L12 FePd3 in Pm-3m; CHGNet 0.3.0 (machine-learned potential) (remark: without LO-TO splitting); highest phonon wavenumber at q = 0 (without LO–TO splitting) 167 1/cm
Sn4Cu2AuCo in P3m1; DFT (PBE); lattice parameter a 4.131 Å; unit cell dimension c 10.64 Å; D_calc 9.063 g/cm3; mean distance to the closest neighbouring atom 2.630 Å